Computed values

crystal & system & functional & remark & result \\
\hline
clean a-HfO$_2$ & etch step SF4(g) → 2 F (each on 1 Hf) + SF2 (on 1 O) (SF4 breaking its S-F bond), 1.19 nm² supercell & rev-vdW-DF2//r2SCAN+rVV10 & not checked against measurements; one patch of a glass that a learned potential made & reaction energy (from the separated reactants to the product) -3.27 eV \\
W(110) whose terrace holds 0.9 Br atoms per nm² & etch step *WBr2 + *Br → WBr3(g) (the W is an adatom, and takes Br from the terrace), 1.13 nm² supercell & r2SCAN+rVV10 & the open-shell product is less sure & zero-point correction to the reaction energy (to the separated products) -0.03 eV \\